Simulation summary

[r2SCAN meta-GGA] hydrogen interstitial in a-InGaZnO4, N = 168 atoms, sample 8, E_F − E_CBM = 0, with respect to ½H2 (remark: a learned potential made the glass; not checked against measurements): lowest defect formation energy over all sites, charge state +1 = -1.24 eV, formation energy at the most stable site in charge state -1 (hydride only at charge -1) = 0.89 eV